shandite-type Ni3In2S2 | r2SCAN | ħω_p (r²SCAN) 3.25 eV | r2SCAN square-wire resistivity ρ (w = 8 nm, T = 300 K) 39.7 μΩ-cm | phonon-limited resistivity at 77 K from the Ziman formula (r2SCAN) 3.78 μΩ-cm | r2SCAN phonon-limited TCR at 300 K 0.38 % per K | electron momentum relaxation time at 300 K (Drude model) 18.4 fs | ρ_max/ρ_min over crystal directions in r2SCAN 2.27
hafnium indium carbide MAX phase (P63/mmc, No. 194) | r2SCAN | ħω_p (r²SCAN) 4.19 eV | r2SCAN square-wire resistivity ρ (w = 8 nm, T = 300 K) 19.0 μΩ-cm | phonon-limited resistivity at 77 K from the Ziman formula (r2SCAN) 1.93 μΩ-cm | r2SCAN phonon-limited TCR at 300 K 0.38 % per K | electron momentum relaxation time at 300 K (Drude model) 22.2 fs | ρ_max/ρ_min over crystal directions in r2SCAN 5.03
HfGeTe (P4/nmm, No. 129) | r2SCAN | ħω_p (r²SCAN) 2.80 eV | r2SCAN square-wire resistivity ρ (w = 8 nm, T = 300 K) 70.5 μΩ-cm | phonon-limited resistivity at 77 K from the Ziman formula (r2SCAN) 4.41 μΩ-cm | r2SCAN phonon-limited TCR at 300 K 0.36 % per K | Drude momentum relaxation time at T = 300 K calculated with r²SCAN 22.7 fs | ρ_max/ρ_min over crystal directions in r2SCAN 5.63
Pd3BeH (P4/mmm) | r2SCAN | ħω_p (r²SCAN) 5.96 eV | r2SCAN square-wire resistivity ρ (w = 8 nm, T = 300 K) 28.3 μΩ-cm | Ziman resistivity ρe-ph at T = 77 K 1.88 μΩ-cm | r2SCAN phonon-limited TCR at 300 K 0.41 % per K | Drude momentum relaxation time at T = 300 K calculated with r²SCAN 8.2 fs | ρ_max/ρ_min over crystal directions in r2SCAN 2.46
ThAsS (P4/nmm, No. 129) | r2SCAN | ħω_p (r²SCAN) 5.30 eV | r2SCAN square-wire resistivity ρ (w = 8 nm, T = 300 K) 40.5 μΩ-cm | phonon-limited resistivity at 77 K from the Ziman formula (r2SCAN) 7.57 μΩ-cm | r2SCAN phonon-limited TCR at 300 K 0.34 % per K | Drude momentum relaxation time at T = 300 K calculated with r²SCAN 4.9 fs | ratio of the largest to the smallest principal resistivity 6.67
B11 TiAg | r2SCAN | ħω_p (r²SCAN) 4.41 eV | r2SCAN square-wire resistivity ρ (w = 8 nm, T = 300 K) 17.5 μΩ-cm | phonon-limited resistivity at 77 K from the Ziman formula (r2SCAN) 1.64 μΩ-cm | r2SCAN phonon-limited TCR at 300 K 0.36 % per K | Drude momentum relaxation time at T = 300 K calculated with r²SCAN 24.2 fs | ratio of the largest to the smallest principal resistivity 1.81
LiHf2Re (Fm-3m, No. 225) | r2SCAN | ħω_p (r²SCAN) 4.77 eV | r2SCAN square-wire resistivity ρ (w = 8 nm, T = 300 K) 29.7 μΩ-cm | phonon-limited resistivity at 77 K from the Ziman formula (r2SCAN) 3.90 μΩ-cm | phonon-limited (1/ρ)(dρ/dT) at T = 300 K 0.359 % per K | Drude momentum relaxation time at T = 300 K calculated with r²SCAN 10.1 fs | ρ_max/ρ_min over crystal directions in r2SCAN 1
SrAg5 (P6/mmm, No. 191) | r2SCAN | ħω_p (r²SCAN) 6.52 eV | r2SCAN square-wire resistivity ρ (w = 8 nm, T = 300 K) 12.4 μΩ-cm | phonon-limited resistivity at 77 K from the Ziman formula (r2SCAN) 1.71 μΩ-cm | r2SCAN phonon-limited TCR at 300 K 0.34 % per K | electron momentum relaxation time at 300 K (Drude model) 14.8 fs | ρ_max/ρ_min over crystal directions in r2SCAN 2.32
CeNiAsN (P4/nmm, No. 129) | r2SCAN | ħω_p (r²SCAN) 3.10 eV | r2SCAN square-wire resistivity ρ (w = 8 nm, T = 300 K) 47.9 μΩ-cm | phonon-limited resistivity at 77 K from the Ziman formula (r2SCAN) 10.79 μΩ-cm | phonon-limited (1/ρ)(dρ/dT) at T = 300 K 0.36 % per K | Drude momentum relaxation time at T = 300 K calculated with r²SCAN 8.8 fs | ρ_max/ρ_min over crystal directions in r2SCAN 44.50